Computed values

Compound & Symmetry & Case & Theory & Result \\
\hline
monoclinic Ag$_2$Cl$_2$F$_4$Pt & C2/m & - & r²SCAN & effective hole mass parallel to b 2.0 m_0; m* of holes at 13° from the normal to (100) 2.2 m_0; effective mass of holes at 13° to the c-axis 15 m_0 \\
Sr2Pt & Pnnm & - & r²SCAN & plasma frequency 1.52 eV; root mean square (RMS) electron velocity on the Fermi surface 3.55 ×10⁵ m/s; ρλ 85.8 ×10⁻¹⁶ Ω m²; ħω_p,min 1.41 eV; ω$_p$,max 1.68 eV; ρ$_{0λ}$ along the best axis 82.4 ×10⁻¹⁶ Ω m² \\
orthorhombic Ag$_2$F$_8$PdTl & Cmmm & - & r²SCAN & magnitude of the spin contribution to the palladium magnetic moment in the presence of SOC 0.69 μ_B \\
orthorhombic La$_2$MnRh$_2$ & Immm & - & r²SCAN & n(La 5d) per atom summed over filled states 2.2; centre of gravity of the occupied La 5d states with respect to the Fermi energy -2.25 eV; n(La 4f) per atom summed over filled states 0.2; centre of gravity of the occupied La 4f states with respect to the Fermi energy -1.90 eV; n(Mn 3d) per atom summed over filled states 5.4; centre of gravity of the occupied Mn 3d states with respect to the Fermi energy -3.14 eV \\
tetragonal NiRuSn$_4$ & I4/mcm & - & r²SCAN & ε$_2$ at 0.5 eV excluding the intraband (Drude) term 53; ε$_2$ at 0.75 eV excluding the intraband (Drude) term 41; ε$_2$ at 1 eV excluding the intraband (Drude) term 31; ε$_2$ at 1.25 eV excluding the intraband (Drude) term 23; ε$_2$ at 1.5 eV excluding the intraband (Drude) term 19; ε$_2$ at 2 eV excluding the intraband (Drude) term 17 \\
monoclinic CuHoO$_8$W$_2$ & P2/c & - & r²SCAN & average Bader volume per Ho atom 12.9 Å3; average Bader volume per Cu atom 11.1 Å3; average Bader volume per W atom 9.1 Å3; average Bader volume per O atom 12.8 Å3 \\
tetragonal Sb$_2$V & I4/mcm & - & r²SCAN & vanadium 3d density of states at the Fermi energy per eV per vanadium atom 0.84; antimony 5s density of states at the Fermi energy per eV per antimony atom 0.047; antimony 5p density of states at the Fermi energy per eV per antimony atom 0.18 \\
monoclinic IrPdTe$_4$ & P2/m & 193Ir Mössbauer effect & r2SCAN+rVV10 & δ(Ir) relative to metallic Ir -0.54 mm/s \\
trigonal C$_{10}$H$_8$N$_4$S & P3$_2$21 & - & HSE06 & theoretical smallest valence-to-conduction band separation at the same k-point 4.86 eV; theoretical band gap with SOC 4.85 eV \\
monoclinic Au$_2$ClI$_3$Rb$_6$ & C2/m & - & r2SCAN+rVV10 & V/N 43.3 Å^3/atom \\
orthorhombic O$_4$SnSr$_2$ & Pbam & - & r²SCAN & mean net atomic charge of Sr from Bader analysis 1.58 e; mean net atomic charge of Sn from Bader analysis 2.46 e; mean net atomic charge of O from Bader analysis -1.40 e \\
orthorhombic Gd$_2$N$_4$Np & Pbam & - & r²SCAN & total magnetic moment per atom 0.00 μB/atom \\
monoclinic Li$_2$S$_6$UV$_2$ & C2/m & - & r²SCAN & effective hole mass parallel to b 1.4 m_0; effective hole mass along a direction 14° from the a axis 6.8 m_0; effective hole mass along a direction tilted 14° from the normal to the a–b plane 13 m_0 \\
orthorhombic Al$_2$GaRu$_3$ & Cmmm & - & r²SCAN & mean net atomic charge of Ru from Bader analysis -1.54 e; mean net atomic charge of Ga from Bader analysis 0.48 e; mean net atomic charge of Al from Bader analysis 2.07 e \\
Hg3(SeO4)(TeO3)2 & P21 & - & r2SCAN+rVV10 & effective hole mass parallel to b 4.4 m_0; effective hole mass along a direction tilted 5° from the normal to the a–b plane 6.6 m_0; effective hole mass along a direction 5° from the a axis 13 m_0 \\
tetragonal Ag$_2$F$_6$Ni & P4$_2$/mnm & - & r2SCAN+U & zz component of the Ag electric-field-gradient tensor in its principal axis system 20.4 ×10²¹ V/m²; EFG asymmetry (Ag) 0.18; zz component of the Ni electric-field-gradient tensor in its principal axis system -5.35 ×10²¹ V/m²; EFG asymmetry (Ni) 0.25; Ni quadrupolar coupling constant C$_Q$ (absolute value) 21.0 MHz; highest Ni NQR frequency 10.6 MHz \\